Computed values

With TASK on r2SCAN geometries, we obtain for Pmc21 MgZnO2 doped with 2.6×10^21 cm^-3 Nb on Zn sites (12.5% substitution) (ordered alloy, periodic neutral dopants, undoped r2SCAN lattice parameters, site sym. m, w/o SOC) (remark: not checked against measurements; the host is distorted throughout the cell; another form is close in energy, and other methods may prefer it) a calculated mean energy of the second-lowest majority-spin impurity band in the gap (above the valence band edge) of 3.57 eV, a calculated bottom of the second-lowest majority-spin impurity band in the gap (above the valence band edge) of 3.55 eV, a calculated top of the second-lowest majority-spin impurity band in the gap (above the valence band edge) of 3.58 eV, a filling of the second-lowest majority-spin impurity band in the gap of 100 %, a share on Nb of the second-lowest majority-spin impurity band in the gap of 80 % and a share on Nb's neighbors of the second-lowest majority-spin impurity band in the gap of 12 %.
Calculations on hexagonal ZnO (P63mc) with Mn substituting for 2.78% of the Zn atoms (1.2×10²¹ cm⁻³) (regularly spaced neutral dopants, constrained to the pristine r2SCAN cell, no SO coupling) with r2SCAN (remark: not checked against measurements) yield a calculated mean energy of the second-lowest majority-spin impurity band in the gap (above the valence band edge) of 0.87 eV, a calculated bottom of the second-lowest majority-spin impurity band in the gap (above the valence band edge) of 0.78 eV, a calculated top of the second-lowest majority-spin impurity band in the gap (above the valence band edge) of 0.96 eV, a filling of the second-lowest majority-spin impurity band in the gap of 100 %, a share on Mn of the second-lowest majority-spin impurity band in the gap of 66 % and a share on Mn's neighbors of the second-lowest majority-spin impurity band in the gap of 22 %.